Simulation summary

amorphous HfO2 with 6.7 OH per 100 Å² of surface, reaction Hf(NMe2)4 → HfC8H24N4(H)* (in which the surface's O-H bond parts, with what it took from the surface in brackets; Hf(NMe2)4 = tetrakis(dimethylamido)hafnium) at a full inhibitor layer of isopropanol (bound by iPrOH + OH* → C3H7O* + H2O; 5.0 per nm²), less one molecule per cell,, 1.19 nm² supercell; rev-vdW-DF2//r²SCAN+rVV10 (remark: not checked against measurements; one patch of a glass that a learned potential made); apparent barrier (transition state vs. separated reactants): 0.49 eV; activation energy from the adsorbed state: 1.11 eV; reaction energy with the products still adsorbed, referenced to the separated reactants: 0.38 eV
native oxide of Co metal (wurtzite CoO(0001) model, 5.7 bridging OH groups per nm²), reaction Ru(tmm)(CO)3 → Ru(tmm)(CO)2* + CO (Ru(tmm)(CO)3 = tricarbonyl(trimethylenemethane)ruthenium) at a full inhibitor layer of aniline (bound by aniline + OH* → C6H6N* + H2O; 3.6 per nm²), less one molecule per cell,, 1.40 nm² slab cell, gas phase at 10 Pa; transition-state theory on rev-vdW-DF2//r²SCAN+rVV10 (remark: not checked against measurements; from a constrained structure, not a true saddle; other bonds change too; this method nearly closes the oxide's gap; with estimated vibrations); lg(r_net / s⁻¹) per site, competing pathways excluded, T = 150 °C: -8.6; lg(r_net / s⁻¹) per site, competing pathways excluded, T = 250 °C: -7.0; lg(r_net / s⁻¹) per site, competing pathways excluded, T = 350 °C: -6.0
hydrogen-terminated silicon (110) surface with one H atom on each topmost Si, reaction Mo(CO)6 → Mo(CO)5* + CO, 1.25 nm² supercell; rev-vdW-DF2//r²SCAN+rVV10 (remark: r2SCAN+rVV10 missed its lab check on barriers); activation energy from the adsorbed state: 1.50 eV; apparent barrier (transition state vs. separated reactants): 1.20 eV
amorphous MoO3 with 4.1 OH/nm² (model of the native oxide on Mo), reaction O-H* + Ru(cymene)(chd) → O-Ru(cymene)(chd·H)* (Ru(cymene)(chd) = (1,3-cyclohexadiene)(p-cymene)ruthenium), 1.46 nm² slab cell, gas phase at 10 Pa; transition-state theory on r²SCAN+rVV10 (remark: this method missed its lab check on sticking probabilities; a lower path may exist; an upper limit; from a constrained structure, not a true saddle; one patch of a glass that a learned potential made; with estimated vibrations); log10 of the prefactor of the reaction from the adsorbed state in s⁻¹ at 250 °C: 12.6; log10(k/s⁻¹) from the adsorbed state at 250 °C: -0.7
bare W(110), reaction Hf(MeCp)2Me2 → C14H19Hf* + H* (by C-H scission; Hf(MeCp)2Me2 = dimethylbis(methylcyclopentadienyl)hafnium) at a full inhibitor layer of aniline (bound by aniline → C6H6N* + ½ H2; 2.7 per nm²), less one molecule per cell,, 1.48 nm² cell; r²SCAN+rVV10; QTAIM charge of the reacting W atom at the transition state: 0.23 e; QTAIM charge of the reacting C atom at the transition state: -0.36 e; QTAIM charge of the reacting H atom at the transition state: -0.12 e
amorphous Si3N4 with 4.3 F and 4.3 NH per nm², reaction Ru(dmbd)(CO)3 → RuC9H10O3* (in which the surface's Si-N bond parts; Ru(dmbd)(CO)3 = tricarbonyl(2,3-dimethylbutadiene)ruthenium), 1.16 nm² cell; r²SCAN+rVV10 (remark: one patch of a glass that a learned potential made; the slab has a lower form); dTS(O–Si) of the bond formed in the reaction: 1.93 Å; dTS(C–N) of the bond formed in the reaction: 1.75 Å; dTS(Si–N) of the bond cleaved in the reaction: 1.86 Å; lower bound on ν_imag of the transition state: 278 cm-1
amorphous SiO2 with 4.1 OH per 100 Å² of surface, reaction O-H* + Co(iPr-amd)2 → O-Co(iPr-amd)* + HiPr-amd (Co(iPr-amd)2 = bis(N,N'-diisopropylacetamidinato)cobalt) at a full inhibitor layer of (dimethylamino)trimethylsilane (bound by SiMe3(NMe2) + H* → SiC3H9* + C2H7N; 2.8 per nm²), 1.45 nm² slab cell, gas phase at 10 Pa; transition-state theory on r²SCAN+rVV10 (remark: not checked against measurements; a higher saddle may lie on the way; from a constrained structure, not a true saddle; one patch of a glass that a learned potential made; the slab has a lower form; the true top may be higher; with estimated vibrations); Arrhenius activation energy Ea with the adsorbed state as initial state, T = 250 °C: 2.53 eV; log10 of the prefactor of the reaction from the adsorbed state in s⁻¹ at 250 °C: 9.3; log10(k/s⁻¹) from the adsorbed state at 250 °C: -15.1; log10 of the reactive sticking probability at 250 °C: -28.4
clean Ru(0001), H2O adsorbed on a full inhibitor layer of 1-octanethiol (bound by OctSH → C8H17S* + ½ H2; 5.7 per nm²), 1.57 nm² supercell; r²SCAN+rVV10; minimum H(molecule)–S(surface) distance: 2.47 Å; q_Bader of the adsorbed molecule: -0.06 e